DFT results

* ordered AlAs0.75P0.25 in P-43m, No. 215: rev-vdW-DF2 enthalpy of mixing ΔH_mix from the F-43m end members AlAs and AlP 6.163 meV per atom